HfSn3SSe7 (space group P3m1), +2.4% biaxial strain in the (0001) plane, other dimensions held by B3LYP -> theoretical lowest direct bandgap 1.893 eV
Sr2Cu2InSi (space group P4mm), on the lattice of Sr2Ir2InSi by r2SCAN meta-GGA -> average nearest-neighbor distance 2.714 Å, average of the 2 shortest interatomic distances from the Cu site 2.410 Å